Computed values

- Au2 O10 Se3 (Cmc21): r²SCAN+rVV10 valence band DOS mass 5.1 m₀, 300 K effective density of valence-band states N_V 2.9e+20 cm^-3, VB1–VB2 splitting 0.00 eV
- Br1 Cu1 N1 (P21/c): r²SCAN+rVV10 c-axis hole effective mass 1.5 m₀, m*_h,b 3.9 m₀